Simulation summary

| crystal | functional | Ce spin magnetic moment m$_{s}$ [μB] |
|---|---|---|
| hexagonal Ce$_{3}$Al | vdW-DF-cx | 0.32 |